Simulation summary

| Compound | Theory | Remark | Result |
|---|---|---|---|
| Tl$_3$Sn on an a-Al$_2$O$_3$ substrate | r2SCAN with HSE06 band edges | a learned potential made the glass; doubtful | hole barrier height 4.45 eV |
| niobium contact on Ga$_2$AsSb (001) | r2SCAN with HSE06 band edges | this method failed a lab check: a barrier's change between two contacts on one III–V crystal; this method failed a lab check: a barrier's change between two nitrides or other such compounds on Si or Ge | electron barrier height 0.151 eV; hole barrier height 0.260 eV |
| Fm$\bar{3}$m calcium (100) on top of P6$_3$/mmc MgMoN$_2$ (10$\bar{1}$0), fit 2 | r2SCAN+rVV10 with HSE06 band edges | this method failed a lab check: a barrier's change between two metals on one substrate | electron barrier height 1.19 eV; hole barrier height 0.0849 eV |
| P63/mmc WSe2(0001) on F-43m CdSe(111)A | r2SCAN+rVV10 with HSE06 band edges | - | valence band offset of the film with respect to the substrate 0.215 eV; conduction band offset of the film with respect to the substrate 0.241 eV |